DFT results

Formula & Symmetry & Case & Functional & Remark & Result \\
\hline
cubic SnInZn & F$\bar{4}$3m & (110) surface plane, 9.3 Å slab & r²SCAN+rVV10 & - & work function Φ 4.2 eV \\
orthorhombic SnZnAsSb & I2$_{1}$2$_{1}$2$_{1}$ & - & SevenNet-0 (machine-learned potential) & - & formation enthalpy -0.1 eV atom⁻¹ \\
orthorhombic BaCaCdAsBi & Cmc2$_{1}$ & - & DFT-HSE06 & - & lattice constant a 4.619 angstrom; cell length b 18.80 angstrom; cell length c 7.324 angstrom; D$_{calc}$ 5.992 g cm⁻³; mean distance to the closest neighbouring atom 3.014 angstrom; mean As–neighbor distance (8 nearest neighbors) 3.135 angstrom \\
Al$_{3}$Ni$_{2}$Mn & - & film, in (110) orientation,, thickness ~8 Å, Zn replacing the outermost Al atoms & DFT-HSE06 & doubtful & work function Φ 4.6 eV \\
tetragonal Cu$_{3}$Rh & I4/mmm & Fe-for-Cu substitution (site 1 of 2), 1-in-24 replacement & DFT-r2SCAN & - & lattice constant a 3.675 angstrom; cell length c 7.223 angstrom; average of the 12 shortest interatomic distances from the doping site 2.583 angstrom; change in cell volume per atom 0.343 % \\
orthorhombic InCd$_{4}$Rh$_{6}$Mn & Amm2 & - & DFT-PBEsol & - & magnetization M 0.3 μB/atom \\
tetragonal Au$_{2}$NiSc$_{3}$ & P4/mmm & Cu-for-Ni substitution, 1-in-4 replacement & DFT-r2SCAN & - & N(E) within ~0.4 eV of E$_{F}$ 0.704 states/eV per atom \\
monoclinic SnAl$_{5}$W$_{2}$Hf$_{4}$ & P2/m & far configuration & mBEEF & doubtful: it includes the strain energy of another functional's geometry & pair interaction energy (negative = attractive) 0.172 eV \\
monoclinic PtSn$_{3}$S$_{6}$Te$_{2}$ & Cm & Al-for-Sn substitution (next to 4 S and 2 Te), 1-in-12 replacement & r²SCAN+D3(BJ)-ATM & - & computed HOMO-LUMO gap 0.000 eV \\
ZrTiNbN3 & I4mm & (110) surface, 6.6 Å film & DFT-r2SCAN & - & specific surface energy 1.4 J m⁻² \\
hexagonal InNi$_{3}$ & - & (0001) surface plane, 8.3 Å slab & HSE12s & doubtful & magnetization M 0.7 μB/atom \\
Fe13Si3 & Pm-3m & Cr substituting for Fe (site 3 of 4), 1 in 26 & DFT-r2SCAN & - & N(E) within ~0.4 eV of E$_{F}$ 0.754 states/eV per atom; spin polarization ratio near the Fermi energy -34.69 %; total spin magnetic moment of the cell 59.33 μB; highest spin moment of any atom 2.776 μB \\
cubic OsMoTa$_{2}$ & Fm$\bar{3}$m & - & DFT-PBEsol & - & atomic volume 16 Å³ per atom \\
Hf4RhAu & P4/mmm & neutral Hf vacancy (12-fold site), 24-atom cell, from the pure elements & mBEEF & doubtful: it includes the strain energy of another functional's geometry & E$_{f}$ 3.6 eV \\
alpha-Co$_{2}$Si & - & Sn-for-Co substitution (site 1 of 2), 1-in-16 replacement & DFT-HSE06 & doubtful & ΔE$_{sub}$ 1.9 eV \\
Ti13Ni2 & P-1 & Mo substituting for Ti (next to 3 Ni and 11 Ti), 3.85% Mo & HISS & doubtful: the cell isn't fully relaxed & N(E) within ~0.4 eV of E$_{F}$ 0.581 states/eV per atom \\